DFT results

[HSE06 hybrid DFT] Mg2CuNiGe2, slab cut parallel to the (010) plane, ~12 Å thick ({001} of the parent tetragonal lattice): E_vac − EF = 3.7 eV
[DFT (PBEsol)] Fe2PtNi (I4/mmm), (100) slab, 3.6 Å slab: E_vac − EF = 4.9 eV
[WC] Sc4TiN4 (I4/m), (100) slab, 10.4 Å slab: E_vac − EF = 2.2 eV
[optPBE-vdW] LaIn3Bi2 (C2/c), (001) slab, 9.2 Å slab: E_vac − EF = 4.0 eV